intermetallic MgIrRhAl (space group F-43m), neutral V_Al, 32-atom cell, μi = μi(pure element)
functional: DFT-LDA
remark: doubtful: it includes the strain energy of another functional's geometry
ΔEf: 5.69 eV

Ge3Si (space group Cm), neutral Ge vacancy (site 2 of 12), 64-atom cell, Si-rich
functional: SCAN
remark: doubtful: it includes the strain energy of another functional's geometry
ΔEf: 2.56 eV